First-principles data

formula & symmetry & system & theory & remark & result & observed \\
\hline
GdGa3O6 & Cm & +3.6% biaxial strain in the (001) plane & DFT (PBE) & - & largest atomic spin magnetic moment 6.765 Bohr magnetons; strain-induced change in total energy 22.69 meV/atom; average in-plane stress (tensile positive) 7.817 GPa & - \\
CoMgCr4O8 & #216 & - & WC & not the ground state & largest atomic spin magnetic moment 2.310 Bohr magnetons & - \\
SrFe2HfO6 & #155 & - & DFT (r2SCAN) & - & largest atomic spin magnetic moment 4.141 Bohr magnetons & - \\
rutile MoO2 & - & initial structure: rutile & hybrid DFT (HSE06) & - & largest atomic spin magnetic moment 1.963 Bohr magnetons & - \\
W3MoCrN5 & #156 & ε_[0001] = +1%, uniaxial & LAK & doubtful & largest atomic spin magnetic moment 2.079 Bohr magnetons & - \\
LiNiGe3O8 & #7 & - & PBE+U & - & largest atomic spin magnetic moment 2.120 Bohr magnetons & - \\
YCrO3 & R-3c & -1% biaxial strain in the (0001) plane & DFT (PBE) & - & largest atomic spin magnetic moment 2.618 Bohr magnetons; strain-induced change in total energy 2.892 meV/atom; average in-plane stress (tensile positive) -3.961 GPa & unstrained YCrO3 (Pnma): ordered moment 2.96 μB (for Cr, 4.2 K) \\
TlCrMo2O8 & #164 & - & DFT (r2SCAN) & - & largest atomic spin magnetic moment 2.800 Bohr magnetons & - \\
KFeBr4 & #123 & - & DFT (r2SCAN) & - & largest atomic spin magnetic moment 3.782 Bohr magnetons & - \\
Rb2KCrF6 & #225 & - & hybrid DFT (HSE06) & - & largest atomic spin magnetic moment 2.886 Bohr magnetons & - \\
Rb2MnSe2 & Ibam & -1.2% biaxial strain in the (100) plane & DFT (PBE) & - & largest atomic spin magnetic moment 4.172 Bohr magnetons; strain-induced change in total energy 0.955 meV/atom; average in-plane stress (tensile positive) -0.395 GPa & - \\
Fe2GaO4 & Imma & -1% biaxial strain in the (100) plane & DFT (PBEsol) & - & largest atomic spin magnetic moment 3.564 Bohr magnetons; strain-induced change in total energy 2.145 meV/atom; average in-plane stress (tensile positive) -3.031 GPa & - \\
Mn2FeTa2O8 & #15 & - & DFT (r2SCAN) & - & largest atomic spin magnetic moment 4.490 Bohr magnetons & - \\
MgCrVO5 & #15 & - & PBE+U & - & largest atomic spin magnetic moment 2.000 Bohr magnetons & - \\
TaFePt & #189 & - & DFT (PBE) & - & largest atomic spin magnetic moment 2.350 Bohr magnetons & - \\
Gd2ZnPtO6 & #14 & - & PBE+U & - & largest atomic spin magnetic moment 6.840 Bohr magnetons & - \\